Simulation summary

Sr14Fe14O39 (space group P1) by r2SCAN+U -> energy offset ΔE to the next same-spin valence band 0.22 eV
iron(III) oxyfluoride (FeOF) (space group P21) by r2SCAN+U -> energy offset ΔE to the next same-spin valence band 0.26 eV
Ag(BF4)3 (space group R3c) by r2SCAN -> energy offset ΔE to the next same-spin valence band 0.00 eV, energy separation between the spin-up and spin-down valence-band maxima 0.07 eV
In2PaBr4Cl2 (space group C2/m) by r2SCAN+rVV10 -> energy offset ΔE to the next same-spin valence band 1.84 eV, energy separation between the spin-up and spin-down valence-band maxima 1.88 eV
Gd4Au2O9 (space group Pbcn) by r2SCAN -> energy offset ΔE to the next same-spin valence band 0.00 eV
Ca2MnSbO6 (space group P21/m) by r2SCAN+U -> energy offset ΔE to the next same-spin valence band 0.03 eV
C10H8CoN2O6V2 (space group P-1) by r2SCAN+rVV10 -> energy offset ΔE to the next same-spin valence band 0.07 eV
Ba3SrRu2O9 (space group C2/c) by r2SCAN -> energy offset ΔE to the next same-spin valence band 0.00 eV
SrCaCr(PO4)2 (space group P-1) by r2SCAN+U -> energy offset ΔE to the next same-spin valence band 0.39 eV
Ba2EuBiO6 (space group P-1) by r2SCAN -> energy offset ΔE to the next same-spin valence band 0.03 eV
PdReCl6 (space group C2/m) by r2SCAN+rVV10 -> energy offset ΔE to the next same-spin valence band 0.02 eV
K2NiTiS4 (space group C2/c) by r2SCAN+rVV10 -> energy offset ΔE to the next same-spin valence band 0.00 eV
Cs2AcPu2O7 (space group P1) by r2SCAN -> energy offset ΔE to the next same-spin valence band 0.05 eV
Li7MnN4 (space group P42/nmc) by r2SCAN -> energy offset ΔE to the next same-spin valence band 0.33 eV
Cs2RuCl4F2 (space group I4/mmm) by r2SCAN+rVV10 -> energy offset ΔE to the next same-spin valence band 0.55 eV
MnScGaS4 (space group Pnma) by r2SCAN -> energy offset ΔE to the next same-spin valence band 0.00 eV
Na3InPa2Te6 (space group C2/m) by r2SCAN+rVV10 -> energy offset ΔE to the next same-spin valence band 0.21 eV
AgP3O9 (space group C2221) by r2SCAN -> energy offset ΔE to the next same-spin valence band 0.00 eV
RbCmO2 (space group R-3m) by r2SCAN -> energy offset ΔE to the next same-spin valence band 0.00 eV
Mn2O(BO3) (space group P21/c) by r2SCAN+U -> energy offset ΔE to the next same-spin valence band 0.00 eV
K2ZnCoF6 (space group P4/mmm) by r2SCAN+U -> energy offset ΔE to the next same-spin valence band 0.00 eV
BiCr2SbO8 (space group Cmmm) by r2SCAN+U -> energy offset ΔE to the next same-spin valence band 0.09 eV
BaBiRuO6 (space group P312) by r2SCAN -> energy offset ΔE to the next same-spin valence band 0.00 eV
CaCo3O(PO4)3 (space group P21/m) by r2SCAN+U -> energy offset ΔE to the next same-spin valence band 0.00 eV